Calculated properties

Calculations on KInTe2 in P-4m2 with r2SCAN+rVV10 yield a net magnetic moment of 0.0 μB per atom.